{"compound": "body-centered cubic elemental sodium", "system": "neutral carbon in an interstitial position (C_i), 32-atom cell, chemical potentials of the pure elements", "method": "DFT (LDA)", "defect formation energy [eV]": 4.34}
{"compound": "SrY4Se5", "space_group": "R-3m", "system": "neutral yttrium vacancy (VY) (site 1 of 2), 30-atom cell, chemical potentials of the pure elements", "method": "r2SCAN+SOC", "remark": "doubtful: it includes the strain energy of another functional's geometry", "defect formation energy [eV]": 0.64}
{"compound": "Ni6In2N", "space_group": "Fm-3m", "system": "neutral indium vacancy (VIn), 36-atom cell, chemical potentials of the pure elements", "method": "r2SCAN+rVV10", "defect formation energy [eV]": 2.15}
{"compound": "NbWSi3C5", "space_group": "P3m1", "system": "neutral niobium vacancy (VNb), 40-atom cell, chemical potentials of the pure elements", "method": "MACE-MPA-0 (machine-learned potential)", "defect formation energy [eV]": 4.25}
{"compound": "InGa5N5As", "space_group": "Cm", "system": "neutral nitrogen vacancy (VN) (site 4 of 5), 36-atom cell, chemical potentials of the pure elements", "method": "DFT-PBEsol", "defect formation energy [eV]": 1.37}
{"compound": "RuSn", "space_group": "Pm-3m", "system": "neutral Sn vacancy, 32-atom cell, Sn-rich", "method": "SevenNet-l3i5 (machine-learned potential)", "defect formation energy [eV]": 0.35}
{"compound": "ordered InP0.5As0.25Sb0.25", "space_group": "P3m1", "system": "neutral antimony-on-indium antisite (SbIn) (next to 1 As and 3 Sb), 32-atom cell, chemical potentials of the pure elements", "method": "MS0", "remark": "doubtful: it includes the strain energy of another functional's geometry", "defect formation energy [eV]": 1.44}
{"compound": "Sc2IrAl", "space_group": "P4/mmm", "system": "neutral scandium-on-aluminum antisite (ScAl), 32-atom cell, chemical potentials of the pure elements", "method": "PET-MAD-S 1.6 (machine-learned potential)", "defect formation energy [eV]": 1.47}
{"compound": "W2GeSi3", "space_group": "P21/m", "system": "neutral Si vacancy (site 1 of 3), 24-atom cell, from the pure elements", "method": "DFT-PBEsol", "defect formation energy [eV]": 2.55}
{"compound": "NpB2C", "space_group": "R-3m", "system": "neutral boron-on-carbon antisite (BC), 24-atom cell, chemical potentials of the pure elements", "method": "DFT (LDA)", "remark": "doubtful: it includes the strain energy of another functional's geometry", "defect formation energy [eV]": 0.84}
{"compound": "Sc5Pd4Zn", "space_group": "P4/mmm", "system": "neutral scandium-on-zinc antisite (ScZn), 40-atom cell, chemical potentials of the pure elements", "method": "SOGGA", "remark": "doubtful: it includes the strain energy of another functional's geometry", "defect formation energy [eV]": 1.46}
{"compound": "Li2S", "space_group": "Pnma", "system": "neutral Li vacancy (3-fold site), 48-atom cell, Li-rich", "method": "optPBE-vdW", "remark": "doubtful: it includes the strain energy of another functional's geometry", "defect formation energy [eV]": 3.01}